| compound | space group | system | theory | DOS near E$_F$ (about ±0.4 eV) [states/eV per atom] |
|---|---|---|---|---|
| Rh$_3$Pt$_5$ | C2 | neutral platinum-site vacancy (VPt) (next to 6 Pt and 6 Rh), 32-atom cell | AM05 | 1.566 |